Compound, Case, Theory, Remark, Result
a-In–Ga–Zn–O with cation ratio In:Ga:Zn = 1:4:1, "Ga atom (bonded to 4 O at 1.78 to 1.94 Å), no defects, quench #6", r2SCAN with semicore states, such values missed their lab check; a learned potential made the glass, C_Q (e²qQ/h) of ⁷¹Ga 26.5 MHz
amorphous GaZnO_x (Ga/Zn = 2/1), "Ga atom (bonded to 4 O; 3.52 Å from the defect) at an O vacancy (charge 0; the missing O was bonded to 2 Ga and 1 Zn; nearest metals Ga at 1.4 Å, Ga at 1.7 Å, Zn at 2.1 Å, Ga at 3.5 Å and Ga at 3.8 Å)", LAK on r2SCAN geometries, such values missed their lab check; a learned potential made the glass, C_Q (e²qQ/h) of ⁷¹Ga 15.7 MHz
amorphous GaZnO_x (Ga/Zn = 5/1), "Ga atom (with a share of the trapped electrons; neighbours O at 1.87, 1.88 and 1.91 Å; nearest metal Ga at 2.43 Å; 2.99 Å from the defect) at interstitial H (charge -1; as a hydroxyl; nearest metals Ga at 2.4 Å, Ga at 2.5 Å, Ga at 2.8 Å, Ga at 3.0 Å and Ga at 3.2 Å)", r2SCAN, such values missed their lab check; a learned potential made the glass; metals trap two of the electrons; includes a lasting rearrangement of the glass, C_Q (e²qQ/h) of ⁷¹Ga -20.9 MHz; quadrupolar asymmetry 0.64
a-Ga₂O₃, "Ga atom (bonded to 4 O; to 5 O without the defect; 2.47 Å from the defect) at an O vacancy (charge 0; the missing O was bonded to 4 Ga; nearest metals Ga at 1.2 Å, Ga at 1.7 Å, Ga at 2.2 Å, Ga at 2.5 Å and Ga at 3.5 Å)", LAK on r2SCAN geometries, such values missed their lab check; a learned potential made the glass, C_Q (e²qQ/h) of ⁷¹Ga -22.7 MHz
amorphous In-Ga-Zn oxide (In:Ga:Zn = 2:3:1), "Ga atom (bonded to 4 O at 1.80 to 1.91 Å), defect-free, quenched sample 8", r2SCAN with semicore states, "such values missed their lab check; a learned potential made the glass; the sign means little, as η is near 1", C_Q (e²qQ/h) of ⁷¹Ga -17.5 MHz
amorphous In-Ga oxide (In:Ga = 3:1), "Ga atom (bonded to 4 O at 1.82 to 1.90 Å), defect-free, quenched sample 5", LAK on r2SCAN geometries, such values missed their lab check; a learned potential made the glass, C_Q (e²qQ/h) of ⁷¹Ga -10.1 MHz
amorphous InGaO_x (In/Ga = 1/5), "Ga atom (bonded to 5 O at 1.88 to 2.00 Å) (the higher in coupling of 2 such), no defects, quench #5", r2SCAN with semicore states, such values missed their lab check; a learned potential made the glass, C_Q (e²qQ/h) of ⁷¹Ga 26.5 MHz
amorphous InGaO_x (In/Ga = 2/1), "Ga atom (bonded to 4 O and 1 H; to 5 O without the defect; 1.79 Å from the defect) at an O vacancy holding one H (charge +1; as H on metal; the missing O was bonded to 1 In and 2 Ga; nearest metals Ga at 1.8 Å, Ga at 2.0 Å, In at 2.6 Å, In at 3.3 Å and In at 3.3 Å)", HSE06 on r2SCAN geometries, such values missed their lab check; a learned potential made the glass, C_Q (e²qQ/h) of ⁷¹Ga 27.3 MHz
amorphous GaZnO_x (Ga/Zn = 1/1), "Ga atom (bonded to 4 O; 3.72 Å from the defect) at interstitial H (charge -1; as H on metal; nearest metals Zn at 1.7 Å, Ga at 1.8 Å, Zn at 3.1 Å, Zn at 3.2 Å and Ga at 3.2 Å)", HSE06 on r2SCAN geometries, such values missed their lab check; a learned potential made the glass; usually not the lowest form at this charge, C_Q (e²qQ/h) of ⁷¹Ga 27.9 MHz
amorphous InGaO_x (In/Ga = 1/1), "Ga atom (bonded to 4 O; 1.94 Å from the defect) at an O vacancy (charge +2; the missing O was bonded to 1 In and 2 Ga; nearest metals Ga at 1.9 Å, Ga at 2.1 Å, In at 2.4 Å, In at 3.4 Å and In at 3.6 Å)", r2SCAN, such values missed their lab check; a learned potential made the glass, C_Q (e²qQ/h) of ⁷¹Ga 16.1 MHz; quadrupolar asymmetry 0.69
a-In–Ga–Zn–O with cation ratio In:Ga:Zn = 1:3:2, "Ga atom (bonded to 4 O; 3.95 Å from the defect) at interstitial H (charge -1; as a hydroxyl; nearest metals Zn at 2.6 Å, Zn at 2.7 Å, Ga at 2.7 Å, In at 2.8 Å and Ga at 2.9 Å)", HSE06 on r2SCAN geometries, "such values missed their lab check; a learned potential made the glass; metals trap two of the electrons, and in HSE06 such forms are almost never as stable as charge +1", C_Q (e²qQ/h) of ⁷¹Ga 17.9 MHz
a-In–Ga–Zn–O with cation ratio In:Ga:Zn = 1:1:4, "Ga atom (bonded to 4 O; 3.60 Å from the defect) at an O vacancy (charge 0; the missing O was bonded to 2 In and 2 Zn; nearest metals In at 1.5 Å, Zn at 1.8 Å, Zn at 2.2 Å, Ga at 3.0 Å and In at 3.1 Å)", HSE06 on r2SCAN geometries, such values missed their lab check; a learned potential made the glass, C_Q (e²qQ/h) of ⁷¹Ga -27.3 MHz